1. monoclinic Fe1 P4 Ru1 (P2/m, No. 10): SevenNet-0 (machine-learned potential) (remark: without LO-TO splitting) maximum zone-center phonon frequency (no LO-TO splitting) 412 cm^-1
2. tetragonal Al1 Si1 Sr1 Zn2 (I4mm, No. 107): PET-MAD-S 1.6 (machine-learned potential) (remark: without LO-TO splitting) maximum zone-center phonon frequency (no LO-TO splitting) 370 cm^-1
3. trigonal F6 Hg1 Na1 Rb1 (P312, No. 149): DFT-PBEsol (remark: without LO-TO splitting) maximum zone-center phonon frequency (no LO-TO splitting) 444 cm^-1
4. HgP2 (P43212): DFT-PBEsol (remark: without LO-TO splitting) maximum zone-center phonon frequency (no LO-TO splitting) 462 cm^-1
5. tetragonal Rh4 Ti1 Zr3 (P4/mmm, No. 123): DFT-PBEsol (remark: without LO-TO splitting) maximum zone-center phonon frequency (no LO-TO splitting) 246 cm^-1
6. tetragonal Bi4 Mg1 Sr2 Zn1 (I4̄m2, No. 119): SevenNet-0 (machine-learned potential) (remark: without LO-TO splitting) maximum zone-center phonon frequency (no LO-TO splitting) 203 cm^-1
7. hexagonal Al1 Ir1 Ta1 (P6̄2m, No. 189): DFT-PBEsol (remark: without LO-TO splitting) maximum zone-center phonon frequency (no LO-TO splitting) 348 cm^-1
8. trigonal Ba2 F6 Mg1 (P3̄m1, No. 164): SevenNet-0 (machine-learned potential) (remark: without LO-TO splitting) maximum zone-center phonon frequency (no LO-TO splitting) 416 cm^-1
9. monoclinic Au6 Hf2 Ru1 (C2/m, No. 12): PET-OMat-S (machine-learned potential) (remark: without LO-TO splitting) maximum zone-center phonon frequency (no LO-TO splitting) 165 cm^-1
10. BaTa2O6 (C2/m): MACE-MPA-0 (machine-learned potential) (remark: without LO-TO splitting) maximum zone-center phonon frequency (no LO-TO splitting) 797 cm^-1
11. orthorhombic Ba1 Ca3 Ge2 (Pmc2₁, No. 26): SevenNet-l3i5 (machine-learned potential) (remark: without LO-TO splitting) maximum zone-center phonon frequency (no LO-TO splitting) 185 cm^-1
12. hexagonal Al1 Au1 Hf1 (P6₃/mmc, No. 194): PET-OMat-S (machine-learned potential) (remark: without LO-TO splitting) maximum zone-center phonon frequency (no LO-TO splitting) 305 cm^-1